Calculated properties

| Compound | Symmetry | Theory | K0 [GPa] |
|---|---|---|---|
| hafnium(IV) telluride | P6₃mc | r2SCAN+rVV10 | 27 |
| Mg₄Mo₂O₉ | C2/c | r2SCAN+U | 156 |
| NaNi₃O₆ | I4₁/amd | r2SCAN+U+rVV10 | 142 |
| Fe₂MoO₆ | Pbcn | r2SCAN+U | 199 |